DFT results

| Crystal | Symmetry | Method | Remark | Structural energy difference relative to the P213 form [meV/atom] |
|---|---|---|---|---|
| PtAl | P4/nmm | DFT-LDA | doubtful: it includes the strain energy of another functional's geometry | 107.5 |
| CoSi | C2/m | AM05 | doubtful: it includes the strain energy of another functional's geometry | 96.32 |